Computed values

| Compound | System | Functional | Remark | Result |
|---|---|---|---|---|
| a-InGaZnO (In:Ga:Zn = 1:3:2) | Ga atom (bonded to 5 O; 3.99 Å from the defect) at interstitial H (charge -1; as H on metal; nearest metals Ga at 1.5 Å, Zn at 2.6 Å, Ga at 3.0 Å, Ga at 3.0 Å and Ga at 3.1 Å) | r2SCAN | not checked against measurements; a learned potential made the glass; usually not the lowest form at this charge; without the cell's charged background, about 0.2 eV higher per unit of positive charge; with the core hole its sign may differ | initial-state Ga 1s core-level shift (CLS) from the mean Ga binding energy in the defect-free film -0.31 eV; defect-induced initial-state shift in the Ga 1s binding energy of the same atom -0.49 eV |
| a-InGaZnO (In:Ga:Zn = 1:2:1) | Ga atom (neighbours O at 1.83, 1.87, 1.99 and 2.12 Å; H at 1.65 Å; nearest metal Zn at 2.72 Å; 1.65 Å from the defect) at interstitial H (charge -1; as H on metal; nearest metals Ga at 1.7 Å, In at 2.1 Å, In at 2.4 Å, Zn at 2.8 Å and In at 3.0 Å) | r2SCAN | not checked against measurements; a learned potential made the glass; usually not the lowest form at this charge; includes a lasting rearrangement of the glass; without the cell's charged background, about 0.2 eV higher per unit of positive charge; with the core hole its sign may differ | initial-state Ga 1s core-level shift (CLS) from the mean Ga binding energy in the defect-free film -0.14 eV; defect-induced initial-state shift in the Ga 1s binding energy of the same atom -0.07 eV |
| amorphous InGaZnO4 of low density (5.53 g/cm³) | Ga atom (neighbours O at 1.91, 1.92, 1.95, 1.97 and 1.99 Å; nearest metal In at 3.09 Å), defect-free, quenched sample 2 | r2SCAN | not checked against measurements; a learned potential made the glass | initial-state Ga 1s core-level shift (CLS) from the mean Ga binding energy in the defect-free film 0.07 eV |
| amorphous In-Ga oxide (In:Ga = 3:1) | Ga atom (bonded to 4 O; 2.66 Å from the defect) at an O vacancy holding one H (charge +1; as H on metal; the missing O was bonded to 1 In and 2 Ga; nearest metals Ga at 1.7 Å, In at 2.2 Å, Ga at 2.4 Å, Ga at 2.7 Å and Ga at 3.5 Å) | r2SCAN | not checked against measurements; a learned potential made the glass; without the cell's charged background, about 0.2 eV higher per unit of positive charge; with the core hole its sign may differ | initial-state Ga 1s core-level shift (CLS) from the mean Ga binding energy in the defect-free film -0.02 eV; defect-induced initial-state shift in the Ga 1s binding energy of the same atom 0.20 eV |
| a-InGaZnO (In:Ga:Zn = 2:1:1) | Ga atom (bonded to 4 O; 3.93 Å from the defect) at interstitial H (charge -1; as H on metal; nearest metals Zn at 1.7 Å, In at 2.0 Å, Ga at 2.7 Å, In at 3.2 Å and In at 3.3 Å) | r2SCAN | not checked against measurements; a learned potential made the glass; usually not the lowest form at this charge; without the cell's charged background, about 0.2 eV higher per unit of positive charge; with the core hole its sign may differ | initial-state Ga 1s core-level shift (CLS) from the mean Ga binding energy in the defect-free film 0.14 eV; defect-induced initial-state shift in the Ga 1s binding energy of the same atom -0.09 eV |
| glassy Ga2O3 | Ga atom (bonded to 6 O; 3.67 Å from the defect) at interstitial H (charge -1; as H on metal; nearest metals Ga at 1.6 Å, Ga at 2.5 Å, Ga at 2.6 Å, Ga at 2.8 Å and Ga at 3.7 Å) | r2SCAN | not checked against measurements; a learned potential made the glass; usually not the lowest form at this charge; includes a lasting rearrangement of the glass; without the cell's charged background, about 0.2 eV higher per unit of positive charge; with the core hole its sign may differ | initial-state Ga 1s core-level shift (CLS) from the mean Ga binding energy in the defect-free film -0.62 eV; defect-induced initial-state shift in the Ga 1s binding energy of the same atom -0.14 eV |
| amorphous In-Ga oxide (In:Ga = 1:1) | Ga atom (bonded to 5 O; to 4 O without the defect; 3.61 Å from the defect) at interstitial H (charge -1; as H on metal; nearest metals In at 1.9 Å, In at 2.3 Å, In at 2.7 Å, In at 3.2 Å and Ga at 3.4 Å) | r2SCAN | not checked against measurements; a learned potential made the glass; usually not the lowest form at this charge; without the cell's charged background, about 0.2 eV higher per unit of positive charge; with the core hole its sign may differ | initial-state Ga 1s core-level shift (CLS) from the mean Ga binding energy in the defect-free film 0.07 eV; defect-induced initial-state shift in the Ga 1s binding energy of the same atom -0.21 eV |
| amorphous In-Ga-Zn oxide (In:Ga:Zn = 2:2:1) | Ga atom (bonded to 4 O; 3.74 Å from the defect) at interstitial H (charge -1; as a hydroxyl; nearest metals In at 2.5 Å, Zn at 2.5 Å, In at 2.9 Å, Zn at 3.0 Å and In at 3.2 Å) | r2SCAN | not checked against measurements; a learned potential made the glass; metals trap two of the electrons, and in HSE06 such forms are almost never as stable as charge +1; includes a lasting rearrangement of the glass; without the cell's charged background, about 0.2 eV higher per unit of positive charge; with the core hole its sign may differ | initial-state Ga 1s core-level shift (CLS) from the mean Ga binding energy in the defect-free film -0.21 eV; defect-induced initial-state shift in the Ga 1s binding energy of the same atom -0.29 eV |
| amorphous oxide of Ga and Zn in the atomic ratio 5:1 | Ga atom (bonded to 5 O; 3.12 Å from the defect) at an O vacancy (charge 0; the missing O was bonded to 3 Ga; nearest metals Ga at 1.5 Å, Ga at 1.9 Å, Ga at 2.5 Å, Ga at 3.1 Å and Ga at 3.5 Å) | r2SCAN | not checked against measurements; a learned potential made the glass; with the core hole its sign may differ | initial-state Ga 1s core-level shift (CLS) from the mean Ga binding energy in the defect-free film 0.09 eV; defect-induced initial-state shift in the Ga 1s binding energy of the same atom 0.03 eV |
| amorphous oxide of Ga and Zn in the atomic ratio 1:2 | Ga atom (bonded to 4 O; 3.69 Å from the defect) at an O vacancy holding one H (charge +1; as H on metal; the missing O was bonded to 2 Ga and 2 Zn; nearest metals Ga at 1.7 Å, Zn at 2.5 Å, Zn at 2.7 Å, Zn at 3.4 Å and Ga at 3.6 Å) | r2SCAN | not checked against measurements; a learned potential made the glass; includes a lasting rearrangement of the glass; without the cell's charged background, about 0.2 eV higher per unit of positive charge; with the core hole its sign may differ | initial-state Ga 1s core-level shift (CLS) from the mean Ga binding energy in the defect-free film 0.69 eV; defect-induced initial-state shift in the Ga 1s binding energy of the same atom 0.36 eV |
| a-InGaZnO (In:Ga:Zn = 1:1:4) | Ga atom (bonded to 4 O; 2.84 Å from the defect) at interstitial H (charge -1; as a hydroxyl; nearest metals Ga at 2.4 Å, Zn at 2.5 Å, Zn at 2.6 Å, Ga at 2.8 Å and Ga at 3.0 Å) | r2SCAN | not checked against measurements; a learned potential made the glass; it may ionize in a larger cell; metals trap two of the electrons, and in HSE06 such forms are almost never as stable as charge +1; without the cell's charged background, about 0.2 eV higher per unit of positive charge; with the core hole its sign may differ | initial-state Ga 1s core-level shift (CLS) from the mean Ga binding energy in the defect-free film 0.25 eV; defect-induced initial-state shift in the Ga 1s binding energy of the same atom 0.17 eV |
| a-InGaZnO (In:Ga:Zn = 1:1:2) | Ga atom (bonded to 4 O; 3.45 Å from the defect) at an O vacancy holding one H (charge -1; as H on metal; the missing O was bonded to 1 In, 1 Ga and 2 Zn; nearest metals Zn at 2.1 Å, In at 2.3 Å, Zn at 2.3 Å, Ga at 2.5 Å and Ga at 3.4 Å) | r2SCAN | not checked against measurements; a learned potential made the glass; metals trap two of the electrons, and in HSE06 such forms are almost never as stable as charge +1; includes a lasting rearrangement of the glass; without the cell's charged background, about 0.2 eV higher per unit of positive charge; with the core hole its sign may differ | initial-state Ga 1s core-level shift (CLS) from the mean Ga binding energy in the defect-free film 0.77 eV; defect-induced initial-state shift in the Ga 1s binding energy of the same atom 0.19 eV |
| a-InGaZnO (In:Ga:Zn = 2:1:2) | Ga atom (bonded to 4 O; 3.67 Å from the defect) at an O vacancy (charge 0; the missing O was bonded to 1 In, 1 Ga and 1 Zn; nearest metals Zn at 1.7 Å, In at 1.8 Å, Ga at 2.4 Å, Zn at 2.9 Å and In at 3.2 Å) | r2SCAN | not checked against measurements; a learned potential made the glass; with the core hole its sign may differ | initial-state Ga 1s core-level shift (CLS) from the mean Ga binding energy in the defect-free film -0.14 eV; defect-induced initial-state shift in the Ga 1s binding energy of the same atom 0.16 eV |
| amorphous Ga-Zn oxide (Ga:Zn = 1:1) | Ga atom (bonded to 4 O; to 5 O without the defect; 3.67 Å from the defect) at interstitial H (charge +1; as a hydroxyl; nearest metals Zn at 2.4 Å, Zn at 2.4 Å, Zn at 2.5 Å, Ga at 2.6 Å and Ga at 2.7 Å) | r2SCAN | not checked against measurements; a learned potential made the glass; includes a lasting rearrangement of the glass; without the cell's charged background, about 0.2 eV higher per unit of positive charge; with the core hole its sign may differ | initial-state Ga 1s core-level shift (CLS) from the mean Ga binding energy in the defect-free film -0.16 eV; defect-induced initial-state shift in the Ga 1s binding energy of the same atom 0.24 eV |
| amorphous In-Ga oxide (In:Ga = 1:5) | Ga atom (bonded to 4 O; to 5 O without the defect; 2.96 Å from the defect) at interstitial H (charge -1; as a hydroxyl; nearest metals Ga at 2.5 Å, Ga at 2.5 Å, Ga at 2.7 Å, Ga at 3.0 Å and Ga at 3.1 Å) | r2SCAN | not checked against measurements; a learned potential made the glass; metals trap two of the electrons, and in HSE06 such forms are almost never as stable as charge +1; includes a lasting rearrangement of the glass; without the cell's charged background, about 0.2 eV higher per unit of positive charge; with the core hole its sign may differ | initial-state Ga 1s core-level shift (CLS) from the mean Ga binding energy in the defect-free film -0.33 eV; defect-induced initial-state shift in the Ga 1s binding energy of the same atom -0.06 eV |